LuTeCl (P4/nmm) by HSE03 -> calculated smallest direct gap 1.068 eV
NaLiAg$_2$HfS$_4$ (P$\bar{4}$2m) by LDA -> calculated smallest direct gap 2.265 eV
Ba$_2$ScNaO$_4$ (P4/mmm) by SCAN+rVV10 -> calculated smallest direct gap 1.024 eV
LiClF (I4/mmm) by HSE -> calculated smallest direct gap 3.151 eV
In$_3$AlP$_3$Sb (R3m) by HSE -> calculated smallest direct gap 1.001 eV
Ca3BPO3 (P63/mmc) by r²SCAN -> calculated smallest direct gap 2.982 eV
Ca$_4$TeSe$_3$ (R$\bar{3}$m) by GGA-PBEsol -> calculated smallest direct gap 2.167 eV
Mg2Cd2HgTe5 (R3m), -3.6% biaxial strain in the (0001) plane, other dimensions held by r²SCAN+SOC -> calculated smallest direct gap 0.857 eV
ScFClI (R3m) by HISS -> calculated smallest direct gap 2.890 eV
MgCdTeS (Pm), shear strain of +3.6% between the [001] and [010] directions by B1WC -> calculated smallest direct gap 1.988 eV, energy relative to the unstrained cell 1.373 meV/atom, shear stress 0.434 GPa
Ag$_2$PAsO$_6$ (P$\bar{1}$) by HISS -> calculated smallest direct gap 3.359 eV
AlIn$_2$AuO$_6$ (P$\bar{1}$) by r²SCAN -> calculated smallest direct gap 2.268 eV